Computed values

aqueous conversion of [VO(SO4)(H2O)4] (distorted octahedral, doublet, ligand bound by 1 sulfuryl O) to [VO(SO4)(H2O)3] (octahedral, doublet, ligand bound by 2 sulfuryl O), balanced by liquid water; ligand, in any protonation state: sulfate | PBE0-D3(BJ)/SMD//B3LYP-D4 with no outer waters (remark: not checked against measurements) | standard Gibbs energy change at 25 °C: 1.8 kJ/mol
the aqueous conversion of [Sr(C4H5O6)(H2O)7]⁺ (dodecahedral, singlet, ligand bound by 1 carboxyl O, protonated at alcohol O ×2 and carboxyl O) to [Sr(C4H5O6)(H2O)5]⁺ (dodecahedral, singlet, ligand bound by 2 alcohol OH and 1 carboxyl O, protonated at carboxyl O and coordinated alcohol O ×2), balanced by liquid water; ligand, in any protonation state: L-tartrate | ωB97M-V/SMD//B3LYP-D4 with no outer waters (remark: not checked against measurements) | standard Gibbs energy change at 25 °C: 3.1 kJ/mol
aqueous conversion of [Ti(H2PO4)(OH)(H2O)4]⁺ (octahedral, doublet, ligand bound by 1 phosphoryl O, protonated at phosphoryl O ×2) to [Ti(H2PO4)(OH)(H2O)3]⁺ (square pyramidal, doublet, ligand bound by 1 phosphoryl O, protonated at phosphoryl O ×2), balanced by liquid water; ligand, in any protonation state: phosphate | PBE0-D3(BJ)/SMD//B3LYP-D4 with no outer waters (remark: not checked against measurements) | standard Gibbs energy change at 25 °C: 12.3 kJ/mol
the aqueous conversion of [Ba(H3SiO4)(H2O)8]⁺ (capped square antiprismatic, singlet, ligand bound by 1 OH, protonated at O ×2 and coordinated O) to [Ba(H3SiO4)(H2O)7]⁺ (dodecahedral, singlet, ligand bound by 1 OH, protonated at O ×2 and coordinated O), balanced by liquid water; ligand, in any protonation state: silicate | PBE0-D3(BJ)/SMD//B3LYP-D4 with no outer waters (remark: not checked against measurements) | standard Gibbs energy change at 25 °C: 2.4 kJ/mol